r2SCAN+SOC predicts that YBiSn2O7 (#74) has a spin splitting ΔE_VB of 0.00 meV, a valence-band spin-splitting strength α_v of 0.00 eV Å, a spin-orbit-induced spin splitting in the conduction band of 0.00 meV and a coefficient α of the linear-in-k spin splitting in the conduction band of 0.00 eV Å.

r2SCAN+SOC predicts that CaPaO2N (I4/mcm) has a spin splitting ΔE_VB of 0.00 meV, a valence-band spin-splitting strength α_v of 0.00 eV Å, a spin-orbit-induced spin splitting in the conduction band of 0.00 meV and a coefficient α of the linear-in-k spin splitting in the conduction band of 0.00 eV Å.